At the transition-state theory on optB88-vdW//r2SCAN+rVV10 level, the reaction OH* + MeSH → SMe* + H2O (MeSH = methanethiol) on methyl-terminated amorphous SiO2 with residual OH (2.8 Si-CH3 and 1.4 OH per nm²), a model of SiOCH (1.45 nm² cell, gas at 10 Pa) (remark: r2SCAN+rVV10 missed its lab check on sticking probabilities; one patch of a glass that a learned potential made; the slab may have a lower form; with estimated vibrations) shows a log10 of the net rate per site in s⁻¹, ignoring competing reactions (150 °C) of -12.4, a log10 of the net rate per site in s⁻¹, ignoring competing reactions (250 °C) of -10.0, a log10 of the net rate per site in s⁻¹, ignoring competing reactions (350 °C) of -8.4 and a log10 of the net rate per site in s⁻¹, ignoring competing reactions (450 °C) of -7.2.
At the HSE06 on r2SCAN geometries level, an O atom (bonded to 2 In and 2 Zn; 2.51 Å from the defect) at an O vacancy holding two H (charge +2; as one H on metal and a hydroxyl; the missing O was bonded to 2 In and 2 Zn; nearest metals In at 1.9 Å, In at 2.1 Å, Zn at 2.4 Å, Zn at 3.1 Å and Ga at 3.6 Å) in low-density non-crystalline InGaZnO4 (mass density 5.53 g/cm³) (remark: such values missed their lab check; a learned potential made the glass) shows a quadrupole coupling C_Q of ¹⁷O of -2.47 MHz.
According to r2SCAN molecular dynamics, the recoil ejection of SiCl3 from the surface of HCl-modified H:Si(100)-(2×1) (3.4 added HCl/nm², originally one H per dimer atom) (kick along the outward normal to the group SiCl3 as a whole, which has 1 Si-Si bond to the surface and whose Si lies 1.19 Å below the highest atom, 1.18 nm² cell at 0 K) (remark: this method missed its lab check on differences between elements' cohesive energies; the threshold for a recoil of one of its atoms alone could be quite different) has a threshold recoil energy of 4.19 eV and a ratio of the threshold recoil energy to the frozen-atom removal energy of 1.44.
At the DD-PBE0 on HSE06 geometries level, Cu in an interstitial position (Cu(i)) in sapphire (Al2O3) (charge +2, spin 1/2, about Ci symmetry, nucleus: Al with 6 O at 1.81 to 2.07 Å, 2.83 Å from the atom with the most spin, mean of 2 alike) shows a quadrupole coupling eQVzz/h of ²⁷Al of -2.53 MHz and a net spin on the atom (in its Voronoi cell) of -0.001 electrons.
According to r2SCAN+rVV10//rev-vdW-DF2, the reaction CNH* → CN* + H* on Al/Ni-terminated NiAl(110) precovered with 6.4 CN per nm² (0.94 nm² cell) (remark: not checked against measurements; the layer rearranges into a higher form than its reference, and a lower one may exist) has a reaction energy (each species adsorbed separately) of 0.30 eV.
At the HSE06 ΔSCF on r2SCAN+rVV10 geometries level, a surface Hf atom (bonded to 6 O, and to Se of the adsorbate; 1.7 Å below the adsorbate-free surface's top heavy atom) beside reacted H2Se (split into HSe (on Hf) and H (on O)) on hydroxylated monoclinic HfO2 (-111) facet with 2.3 terminal OH and 2.3 μ-OH groups per nm² (coverage 0.76 per nm²) (remark: its lab check passed, but had no case like this; other products may be lower; less sure for a transition metal in a compound) shows a core-level Hf 4f7/2 binding-energy shift (relative to the substrate's own line) of -0.03 eV.
According to transition-state theory on r2SCAN+rVV10, the reaction RuCpEt(CO)2 → Ru(C5H5)Et(CO)* + CO* (RuCpEt(CO)2 = dicarbonyl(cyclopentadienyl)(ethyl)ruthenium) at a full inhibitor layer of bis(dimethylamino)dimethylsilane (bound by SiMe2(NMe2)2 → SiC6H17N2* + ½ H2; 1.9 per nm²) on clean (0001) surface of ruthenium (1.57 nm² cell, gas at 10 Pa) (remark: not checked against measurements; an unconfirmed saddle; the inhibitors move aside, over an unknown barrier; with estimated vibrations) has a log10 of the prefactor of the reaction from the adsorbed state in s⁻¹ (250 °C) of 11.1 and a log10 of the rate constant of the reaction from the adsorbed state in s⁻¹ (250 °C) of 0.6.
At the ωB97M-V//ωB97X-D3(BJ) level, the reaction Mo(C4H6)(CO)⁺(g) → Mo(C4H6)(g) + CO⁺(g) (ligand: butadiene) (remark: not checked against measurements; a ground state's spin is unsure) shows a dissociation energy at 0 K of 9.62 eV.
At the B2GP-PLYP-D3(BJ)//ωB97X-D3(BJ) level, gaseous Zr(SH)3 (name: tris(sulfanyl)zirconium) (remark: not checked against measurements) shows a vertical ionization energy of 7.27 eV, an adiabatic ionization energy of 6.91 eV, a vertical electron affinity of 1.20 eV, an adiabatic electron affinity (the anion is rearranged) of 3.42 eV and an anion vertical detachment energy (the anion is rearranged) of 4.70 eV.